{"formula": "Na2LiCuO2", "sg": "P42/mnm", "xc": "HSE", "calculated band gap [eV]": 3.71}
{"formula": "Ca4NH5", "sg": "Immm", "xc": "r²SCAN", "field gradient Vzz (N) [×10²¹ V/m²]": 1.75, "field gradient's asymmetry (N)": 0.11, "quadrupole coupling size (N) [MHz]": 0.867, "highest NQR line (N) [MHz]": 0.675}
{"formula": "AlZr3O", "sg": "Cmcm", "xc": "r²SCAN", "electrons per atom (filled shells, Zr 4d)": 3.0, "band centre from the Fermi level (filled shells, Zr 4d) [eV]": -1.92, "electrons per atom (filled shells, Al 3p)": 2.4, "band centre from the Fermi level (filled shells, Al 3p) [eV]": -2.19, "electrons per atom (filled shells, O 2p)": 4.8, "band centre from the Fermi level (filled shells, O 2p) [eV]": -7.08}
{"formula": "YRhSn2", "sg": "Cmcm", "xc": "r²SCAN", "states at the Fermi level per eV per atom of its element (Y 4d)": 0.46, "states at the Fermi level per eV per atom of its element (Rh 4d)": 0.42, "states at the Fermi level per eV per atom of its element (Sn 5s)": 0.072, "states at the Fermi level per eV per atom of its element (Sn 5p)": 0.20}
{"formula": "BaRh2Se4O12", "sg": "P2/c", "xc": "r²SCAN", "energy above hull [meV/atom]": 0.0, "cohesive energy [eV/atom]": 4.19, "density [g/cm³]": 5.12}
{"formula": "SnMn2CuCl8", "sg": "P2/m", "xc": "r²SCAN+U", "site moments (Cu) [μB]": -0.50, "site moments (Mn) [μB]": 4.45}
{"formula": "HgCsSbTe3", "sg": "Cmc21", "xc": "r²SCAN+rVV10", "volume [Å³ per atom]": 36.6}
{"formula": "spinel Ga2MnO4", "xc": "r²SCAN+U", "largest spin moment within a sphere [μB]": 4.05, "experimental value": "ordered moment 3.6 μB (cubic, for Mn, 4.2 K)"}